{"formula": "ScGaAl2N4", "sg": "#111", "xc": "PBEsol", "hole effective mass mh* harmonically averaged over directions [m0]": 2.646, "Voigt–Reuss–Hill shear modulus [GPa]": 76.94, "modulus of elasticity (Hill average) [GPa]": 202.0, "stiffness matrix element C11 [GPa]": 238.2, "stiffness matrix element C12 [GPa]": 147.9}